DFT results

compound & system & functional & remark & estimated residual outward kinetic energy of HfF₅ after escape, for a recoil energy of 13.54 eV [eV] & estimated residual outward kinetic energy of HfF₅ after escape, for a recoil energy of 18.09 eV [eV] \\
\hline
rearranged form of amorphous HfO2 with F, then modified (added HF: 6.7 per nm²) & recoil ejection of HfF5 from the surface, kick along the outward normal to the group HfF5 as a whole with ligands that it shared with its neighbours, which has 2 Hf-F and 3 F-Hf bonds to the surface and whose Hf lies 1.62 Å below the highest atom, 1.19 nm² cell at 0 K & r2SCAN molecular dynamics & not checked against measurements; a learned potential made the glass & 0.75 & 5.30 \\